## a-InZnO (In:Zn = 1:1), O atom (bonded to 3 In and 1 Zn; 3.99 Å from the defect) at interstitial H (charge +1; as a hydroxyl; nearest metals In at 2.6 Å, Zn at 2.6 Å, In at 2.6 Å, In at 2.7 Å and In at 3.2 Å)
HSE06 on r²SCAN geometries results
remark: such values missed their lab check; a learned potential made the glass
¹⁷O quadrupolar coupling constant C_Q: 2.38 MHz

## amorphous Ta2O5 film with TiN(001) top and bottom electrodes and 5.2 × 10¹⁴ cm⁻² of extra oxygen, Ta atom (bonded to 6 O at 1.87 to 2.18 Å; bonded to the added O; 3.2 Å into the amorphous Ta2O5 from the electrode's outer plane) at interstitial O (1.8 Å into the amorphous Ta2O5 from the electrode's outer plane) in a stack
r²SCAN ΔSCF results
remark: atoms' shifts narrowly missed their lab check; one small model of the interface; includes a wider rearrangement of the stack; a final state screened by an electron from the metal, up to 1 eV under the poorly screened one; the shift's zero is unsure by a few tenths of an eV
Ta 4f binding energy minus its average over sites 3 to 5.5 Å from the metal in amorphous Ta2O5 without the defect: -0.19 eV

## F-terminated m-HfO2(-111) (18.3 F nm⁻²), O atom (bonded to H and C; donating an H bond to F) of intact adsorbed CF3COOH, coverage 0.76 per nm²
PBEsol ΔSCF on r²SCAN+rVV10 geometries results
remark: not checked against measurements; the surface is metastable, as it has a lower form; a bond of the surface opens
ΔEB(O 1s) referenced to gas-phase CF3COOH (O bonded to H and C): -0.42 eV

## In diffusion along the Rh(111)/O-terminated α-quartz SiO2(0001) coincidence interface, matched at 13:4 surface cells, rotated by 13.9°, SiO2 strained by -1.5% and -1.5%
DFT-PBEsol results
remark: the same calculation in r2SCAN missed its lab check; an idealized interface
ΔE_sub of In relative to the most stable In state there: 0.24 eV
energy of the In_Rh–v_Rh pair above the most favourable In configuration there: 0.00 eV

## Al1 In1 P2 (space group No. 115), Ar interstitial (Ar(i))
DD-RSH-CAM results
remark: the carriers may be the host's own; a lower state may be missing; this method missed its lab check
(0/+2) defect level above the top of the valence band: 0.62 eV
(0/+2) defect level below the bottom of the conduction band: 1.76 eV

## antiferrodistortive SrTiO3, Hg replacing Ti (HgTi), net spin 0 μB at charge +2 and 1 μB at charge +1
DFT (r2SCAN) results
remark: one charge is never the lowest (negative U); depends on the cell's size; may include a distortion of the host itself; such barriers missed their lab check, and real ones can be far lower
classical e⁻ capture barrier (CCD curve crossing, q_initial = +2): 0.08 eV
non-radiative electron-capture barrier by Marcus theory, starting from charge state +2: 0.14 eV
classical h⁺ capture barrier (CCD curve crossing, q_initial = +1): 0.02 eV
nonradiative hole capture barrier in the Marcus approximation, charge state +1 before capture: 0.03 eV

## N1 Ta1 (space group No. 225), free-standing (111) nanofilm (thickness 1.91 nm), 15 atomic layers, both faces Ta-terminated, 300 K, current along [10-1]
PBEsol + non-self-consistent spin-orbit coupling on rescaled r²SCAN geometries results
remark: not checked against measurements
ballistic conductance per width G/W at -0.2 eV relative to the Fermi level: 20.1 G₀/nm
ballistic conductance per width G/W at -0.1 eV relative to the Fermi level: 21.0 G₀/nm
ballistic conductance per width G/W at +0.1 eV relative to the Fermi level: 23.2 G₀/nm
ballistic conductance per width G/W at +0.2 eV relative to the Fermi level: 22.9 G₀/nm

## Ru(0001) with no preadsorbed species, band of the antisymmetric stretch of H bonded to B and Ru (the higher in wavenumber of 2 such; one mode per cell) at the reacting site after the step BH3 → BH2* + H*, 1.0 nm² cell
rev-vdW-DF2 results
remark: not checked against measurements; the product may have lower forms
IR intensity per cell with the field normal to the surface: 1.7 km/mol

## TiN(111) slab capped by a complete layer of NH in place of the next N plane, Ti atom (in C9H21O3Ti; bonded to 3 O, and to N of the surface) of the adsorbed product of the step N-H* + Ti(OiPr)4 → N-Ti(OiPr)3* + iPrOH, coverage 1.08 per nm²
RPBE ΔSCF on r²SCAN+rVV10 geometries results
remark: not checked against measurements; an idealized termination; the product may have lower forms; less sure for a transition metal in a compound
core-level Ti 2p3/2 binding-energy shift (relative to Ti bonded to 4 O in gaseous Ti(OiPr)4, after adding the adsorbate-free surface's work function): -3.63 eV

## SiH2I2* → SiH2I* + I* on TaSi2(10-12), Si-terminated, 7.9 CH3O nm⁻² precoverage, 1.53 nm² cell
harmonic transition-state theory on RPBE//rev-vdW-DF2 results
remark: the surface itself rearranges; the layer rearranges into a lower form than its reference; an adsorbed state may be short-lived; it may split as it lands; the layer has a lower arrangement that the search missed; counts from the reactant's rearranged layer; the top may be too high, as its layer is in a higher form than the reactant's; the search may have missed a lower arrangement of the layer; may include a further rebuilding of the surface; the barrier may be far too high, as the top wasn't joined to the reactant; no saddle, as the path falls straight to the products; further bonds break past the saddle; the reactant is unbound in this method, so this means little
log10 of the forward rate constant in s⁻¹ at 200 °C: -15.9
log10 of the forward rate constant in s⁻¹ at 300 °C: -11.1
log10 of the forward rate constant in s⁻¹ at 400 °C: -7.8

## reaction CHC(O)CCHO* + O* → CC(O)CCHO* + OH* on the Ir(100) surface
r²SCAN+rVV10//rev-vdW-DF2 results
remark: not checked against measurements
ΔrE for separately adsorbed species: 0.20 eV

## CH3CH2I* → CH3CHI* + H* on Mo(110) already carrying 1.7 × 10¹⁴ C6H6/cm², 1.75 nm² cell
r²SCAN+rVV10//rev-vdW-DF2 results
remark: the same calculation in rev-vdW-DF2 missed its lab check on clean surfaces' barriers; any barrier to entering the layer is left out; only an estimate, as no saddle converged; a reactant or product has no intact minimum; further bonds break past the saddle
Ea,app (from the gas-phase reactant): -1.29 eV

## removal of the hexamethyldisilazide ligand from GaH2(hmds) in the gas phase, leaving GaH2, hmds: bis(trimethylsilyl)amido
PBE0-D3(BJ)//ωB97X-D3(BJ) results
remark: not checked against measurements
BDE at 0 K: 3.97 eV

## initially bare m-WO3(001) after adsorption of 1.8 HF/nm², removal of one surface atom as H2O(g), 1.08 nm² cell
HSE06//r²SCAN+rVV10 results
remark: not checked against measurements; an upper bound
lowest removal energy found among the sites, with any ligands supplied by the surface: 0.98 eV

## gaseous tantalum pentachloride (TaCl5), Cl atom (bonded to Ta; Cl-Ta 2.27 Å; one of 3 alike), isolated molecule
all-electron r²SCAN ΔSCF on r²SCAN+rVV10 geometries results
remark: its lab check passed, but lacked some of these elements
Cl 2p3/2 binding energy shift relative to Cl bonded to H in gas-phase HCl: -1.10 eV

## As1 Ga1, complex of Zn replacing Ga and the H interstitial (Zn(Ga)–H(i)), in its lowest form at each charge
DD-r²SCAN results
defect relaxation volume for q = 0: 9.7 Å3
formation energy sensitivity to equibiaxial tensile strain in the (001) plane for the defect with charge 0, ∂E_form/∂ε: -52 meV/%
lowest slope of formation energy vs. tensile strain among defect orientations, uniaxial stress along [110], charge 0: -32 meV/%
maximum ∂E_form/∂ε over orientations, uniaxial tension along [110] with lateral relaxation, charge state 0: -19 meV/%

## W(110) with no preadsorbed species, band of the Mo-C stretch of C bonded to Mo and O (mixed with the skeletal bend at C bonded to Mo and O; 2 modes per cell) at the reacting site after the step Mo(CO)6 → Mo(CO)5* + CO*, 1.1 nm² cell
r²SCAN+rVV10 results
remark: not checked against measurements; the product may have lower forms
IR intensity per cell with the field normal to the surface: 3.6 km/mol

## clean Si(100)-p(2×2) with buckled dimers, C atom (in C12H29N3Ta; bonded to 3 H and C; 1.6 Å above the adsorbate-free surface's top heavy atom; one of 2 alike) of reacted Ta(NtBu)(NEt2)3 (split into C12H29N3Ta (on Si) and C4H10N (on Si)), coverage 0.42 per nm²
PBEsol ΔSCF on r²SCAN+rVV10 geometries results
remark: its lab check passed, but had no case like this; other products may be lower
C 1s binding energy (referenced to the vacuum level of the adsorbate-free surface, calibrated to one measured line): 289.51 eV

## polar Pca21 ZrO2 containing 12.5 Al atoms per 100 cation sites and 3.12 compensating vacancies per 100 O sites (dopants successively filling adjacent cation sheets normal to [001]), stress-free, Zr28Al4O62 cell, single domain, axis 1 the long one and 3 along the polarization as counted from fluorite
r²SCAN+rVV10 results
remark: not checked against measurements; the polar phase is strongly distorted; uncertain, as one strain is very soft
piezoelectric charge constant d33: -1.5 pm/V
piezoelectric charge constant d31: -3.2 pm/V
piezoelectric charge constant d32: -2.9 pm/V
piezoelectric charge constant d15: -3.9 pm/V
piezoelectric charge constant d24: 17.1 pm/V

## a-In–Ga–Zn–O with cation ratio In:Ga:Zn = 2:3:1, O atom (bonded to 1 In, 1 Ga and 1 Zn; to 1 In and 2 Ga without the defect; 1.98 Å from the defect) at an O vacancy (charge +2; the missing O was bonded to 1 In, 2 Ga and 1 Zn; nearest metals Zn at 2.2 Å, Ga at 2.3 Å, Ga at 2.3 Å, In at 2.5 Å and Ga at 3.3 Å)
DFT (r2SCAN) results
remark: such values missed their lab check; a learned potential made the glass; includes a lasting rearrangement of the glass
¹⁷O quadrupolar coupling constant C_Q: 5.06 MHz
EFG asymmetry parameter η: 0.52

## elementary step SiCl4* → SiCl3* + Cl* on the Ni/Si-terminated NiSi(111) surface precovered by 1.9 Me-amd nm⁻², 1.54 nm² cell, Me-amd: N,N'-dimethylacetamidinate
optB88-vdW//rev-vdW-DF2 results
remark: the same calculation in rev-vdW-DF2 missed its lab check on clean surfaces' barriers; the search may have missed a lower arrangement of the layer; the saddle is mainly another motion than the bond's breaking
activation barrier relative to the adsorbed reactant: 0.59 eV
Ea,app (from the gas-phase reactant): -0.13 eV

## O interstitial near the amorphous HfO2/amorphous InGa3Zn2O8 interface, 2.5 Å into the amorphous HfO2 from interface 1, bonded to 2 Hf + 1 O at charge +2, bonded to 3 Hf + 1 Zn at charge -2
hybrid DFT (HSE06) results
remark: one site in one model; includes a wider rearrangement of the stack; the defect moves or rebonds away from this site; this method missed its lab check
(0/-2) charge transition level above the VBM of amorphous InGa3Zn2O8: 2.43 eV
(0/-2) charge transition level below the CBM of amorphous InGa3Zn2O8: 0.43 eV
(0/-2) charge transition level above the VBM of amorphous HfO2: 1.89 eV
(0/-2) charge transition level below the CBM of amorphous HfO2: 3.67 eV

## interstitial O near the interface of orthorhombic Hf0.5Zr0.5O2(100) on amorphous SiO2, 1.6 Å into the orthorhombic Hf0.5Zr0.5O2 from interface 2, bonded to 2 Hf + 1 O + 1 Zr at charge +2, bonded to 1 Hf + 2 Zr at charge -2
HISS results
remark: one site in one model; includes a wider rearrangement of the stack; the defect moves or rebonds away from this site; the same calculation in HSE06 missed its lab check
defect charge transition energy (0/-2) above the valence band edge of orthorhombic Hf0.5Zr0.5O2: 2.67 eV

## polar orthorhombic (Pca21) ZrO2 with La on 6.25% of the cation sites and Nb on 6.25% of the cation sites, (001) film at +2% biaxial strain, one quasi-random Zr28La2Nb2O64 cell, lowest unconstrained path found for polarization reversal in 32 formula units
DFT-PBEsol results
remark: not checked against measurements; the path passes a structure below both polar states
ferroelectric switching barrier: 7.0 meV per formula unit

## pristine β-Si3N4(10-10), surface N atom (bonded to 4 Si; 1.9 Å below the adsorbate-free surface's top heavy atom) beside intact adsorbed aniline, coverage 0.76 per nm²
PBEsol ΔSCF on r²SCAN+rVV10 geometries results
remark: its lab check passed, but had no case like this; at best metastable, as a reacted form is lower; a bond of the surface opens
N 1s binding energy (referenced to the vacuum level of the adsorbate-free surface, calibrated to one measured line): 404.28 eV
ΔEB(N 1s) relative to the substrate line: 0.62 eV

## Nb in place of one Pd atom 4.5 Å below the Pd(111) surface
rev-vdW-DF2 results
remark: this method missed its lab check on pure metals
substitution energy of Nb for Pd relative to bulk Nb and bulk Pd: -2.88 eV

## a-In–Ga–Zn–O with cation ratio In:Ga:Zn = 1:3:6, O atom (bonded to 2 In and 1 Ga; 1.66 Å from the defect) at interstitial H (charge -1; as a hydroxyl; nearest metals Ga at 2.5 Å, Zn at 2.5 Å, In at 3.0 Å, In at 3.0 Å and Ga at 3.0 Å)
LAK on r²SCAN geometries results
remark: such values missed their lab check; a learned potential made the glass; it may ionize in a larger cell; metals trap two of the electrons, and in HSE06 such forms are almost never as stable as charge +1
¹⁷O quadrupolar coupling constant C_Q: 2.43 MHz

## Ru(tmm)(CO)3 adsorbed on Al-terminated RuAl(100) precovered with 16.1 H per nm², 1.61 nm² cell, tmm: trimethylenemethane
RPBE//rev-vdW-DF2 results
remark: the same calculation in rev-vdW-DF2 missed its lab check on clean surfaces
adsorbate binding energy (negative = attractive): -0.34 eV
change in E_ads with respect to the pristine surface (positive = less strongly bound): -0.08 eV

## one F atom replacing one O atom in amorphous In-Zn oxide (In:Zn atomic ratio 2:1), at an O site originally bonded to Zn at 1.90 Å, In at 2.05 Å, In at 2.08 Å, Fermi level at the conduction band minimum, against ½F2 and ½O2
HISS results
remark: a learned potential made the glass; not checked against measurements; one site in one model; includes a lasting rearrangement of the glass
E_form, charge state +1: -1.15 eV

## a-In–Ga–Zn–O with cation ratio In:Ga:Zn = 1:2:1, O atom (neighbours Ga at 1.83 Å (which has 4 O), Ga at 1.86 Å (4 O), Zn at 2.02 Å (4 O)), defect-free, quenched sample 6, 1 eV broadening, energy scale calibrated to ZnO's measured peak
LAK with a full core hole on r²SCAN geometries results
remark: such values missed their lab check; a learned potential made the glass
O K-edge absorption onset at a cross section of 0.25 Mb: 532.38 eV
center of mass of the O K-edge XAS spectrum between 528 and 548 eV: 538.66 eV
position of the 1st of 3 absorption peaks at the O K edge: 534.6 eV
E_peak (O K-edge XAS, 2nd of 3 peaks): 536.8 eV
O K-edge absorption peak energy (3rd of 3 peaks): 538.6 eV

## diamond (carbon), substitutional Mn, q = -1
HSE06 (partly with r²SCAN force constants) + T-matrix results
remark: not checked against measurements; from a small supercell, whose images affect the defect strongly
lowest-lying phonon scattering resonance frequency, phase-shift derived, sharp or broad: 8.9 THz

## gaseous PtI4, name: platinum tetraiodide
binary-encounter-Bethe (BEB) theory on Hartree-Fock orbitals with an ωB97M-V threshold results
remark: not checked against measurements; its ionization threshold is unsure
total electron-impact ionization cross section Q_ion(10 eV): 0.298 Å²